ZnCu3 in Pm-3m, (111) face, slab thickness = 8.4 Å
functional: r²SCAN
electronic DOS in a window of about ±0.2 eV centered on the Fermi energy: 0.403 states/eV per atom

VTi2ScO6 in R3, neutral Ti_Sc defect, 40 atoms/cell
functional: r²SCAN
remark: doubtful
electronic DOS in a window of about ±0.4 eV centered on the Fermi energy: 0.312 states/eV per atom
spin polarisation near the Fermi level: -59.52 %
cell spin magnetic moment: 7 μB
highest spin magnetic moment among all atomic sites: 2.104 μB

PbRu2O6 in P-31m, neutral Kr interstitial, 27-atom cell, from the pure elements
functional: r²SCAN+rVV10
E_f: 4.95 eV

Mn4Pt2CuAg in C222
functional: vdW-DF
remark: not the ground state
magnetic moment per atom: 2.01 μB per atom

WNbS3Se in P3m1
functional: r²SCAN
electronic DOS in a window of about ±0.4 eV centered on the Fermi energy: 0.371 states/eV per atom

Ca2Pt3Cu in R-3m, Li substituting for Cu, 1 in 4
functional: HISS
electronic DOS in a window of about ±0.4 eV centered on the Fermi energy: 0.368 states/eV per atom

BiCa2As in P4/mmm, neutral Bi_i defect, 32-atom simulation cell, with respect to the elemental phases
functional: SCAN+rVV10
remark: doubtful: it includes the strain energy of another functional's geometry
E_f: 2.16 eV

Al5Ti4 in I4/mmm
functional: r²SCAN
unit-cell parameter a: 8.681 Å
lattice constant c: 3.833 Å

PtIn2 in Fm-3m, Si substituting for In, 1 in 16
functional: r²SCAN+SOC
electronic DOS in a window of about ±0.4 eV centered on the Fermi energy: 0.400 states/eV per atom

SnCu4Ba2Ge3 in C222, Sb_Ge defect (4-fold site), 1 of 9 replaced
functional: r²SCAN
electronic DOS in a window of about ±0.4 eV centered on the Fermi energy: 0.483 states/eV per atom

Rh3Cr in P63/mmc, Ni_Cr defect, dopant: Ni, 25%
functional: PBEsol+DMFT
long-time d-shell moment in the paramagnet (maximum over sites): 0.871 μB
max. instantaneous d moment: 2.321 μB

Li2SeI6 in R-3, sheet, 2 layers
functional: rVV10
E_vac − E_VBM: 6.35 eV